| Crystal | Case | Theory | Remark | Lowest single-hop barrier (charge 0, from H2 to one H on metal and a hydroxyl) [eV] | Lowest single-hop barrier (charge 0, H2 moves to another place) [eV] |
|---|---|---|---|---|---|
| an interstitial H2 molecule in amorphous In-Ga oxide (In:Ga = 2:1) | mean over sites beside voids | r2SCAN | a learned potential made the glass; not checked against measurements | 0.71 | 1.26 |